First-principles data

C3MoSi2 (P3m1)
functional: WC
formation energy: 0.10 eV atom⁻¹